Simulation summary

- Ta₆NiPt (space group Pm-3, cubic): WC (remark: doubtful: it includes the strain energy of another functional's geometry) ΔE_f -0.24 eV per atom